{"compound": "C11H12FAtN4O3", "space_group": "P1", "method": "HSE06+D3", "calculated smallest direct gap [eV]": 4.051, "hole mass (harmonic mean over directions) [m_e]": 2.450}
{"compound": "C12H16Cl2CuN4O2", "space_group": "P-1", "method": "r2SCAN meta-GGA", "remark": "doubtful: it includes the strain energy of another functional's geometry", "formation energy [eV/atom]": -0.23}